With MACE-MPA-0 (machine-learned potential), we obtain for orthorhombic TiNbRu₂Co₂ (space group Imm2) a lowest ω_opt(Γ) (< 0 if imaginary) of -32.84 cm^-1. With MS0, we obtain for hexagonal CrSnO₂ (space group P6₃/mmc) (moments alternating up-down-up-down) a net magnetic moment μ of 0.00 μ_B/atom.